The Pt_Si-N_Si associate in Si (charge 0, spin 1/2, about C1 symmetry, nucleus: Si with 1 Pt at 2.34 Å and 3 Si at 2.35 to 2.40 Å, 2.34 Å from the atom with the most spin) was studied in DFT-HSE06 (remark: this charge is never the stable one), where its net spin on the atom (in its Voronoi cell) equals 0.074 electrons, its net s spin on the atom (in its PAW sphere) equals 0.005 electrons, its net p spin on the atom (in its PAW sphere) equals 0.019 electrons and its net d spin on the atom (in its PAW sphere) equals 0.003 electrons.